Si2CGe [P3m1], -0.8% biaxial strain in the (11-20) plane by GFN1-xTB (tight binding) => electronic density of states near the Fermi level (within about 0.2 eV) 0.068 states/eV per atom, strain energy 1.653 meV per atom, direction-averaged in-plane stress σ_ip (positive for tension) -2.042 GPa
PbZnSe2 [R-3m], on the lattice of PbZnS2 by DFT-LDA => electronic density of states near the Fermi level (within about 0.2 eV) 0.097 states/eV per atom
hexagonal CuAl [P6̄m2] by DFT (PBEsol) => electronic density of states near the Fermi level (within about 0.2 eV) 0.236 states/eV per atom, mean Fermi speed 8.507 10⁵ m/s
Sn2Pb3Si3 [Pm], -0.8% biaxial strain in the (001) plane by DFT (PBE) => electronic density of states near the Fermi level (within about 0.2 eV) 0.414 states/eV per atom, direction-averaged in-plane stress σ_ip (positive for tension) -0.395 GPa
trigonal MoSi₃C₄ [P3m1] by GFN1-xTB (tight binding) => electronic density of states near the Fermi level (within about 0.2 eV) 0.406 states/eV per atom
NbW3 [P2/m] by DFT (PBEsol) => electronic density of states near the Fermi level (within about 0.2 eV) 0.380 states/eV per atom, mean Fermi speed 7.604 10⁵ m/s
tetragonal TaZrBa₂O₆ [P4/mmm], under uniaxial strain of -2% in the [100] direction by DFT (PBE) => electronic density of states near the Fermi level (within about 0.2 eV) 0.196 states/eV per atom, strain energy 5.529 meV per atom, stress along the uniaxial loading direction (positive for tension) -6.118 GPa
tetragonal AuCs₂PCl₆ [P4/mmm] by DFT (r2SCAN) (remark: doubtful: the k-mesh, or the interpolation on it, may be too coarse) => electronic density of states near the Fermi level (within about 0.2 eV) 0.124 states/eV per atom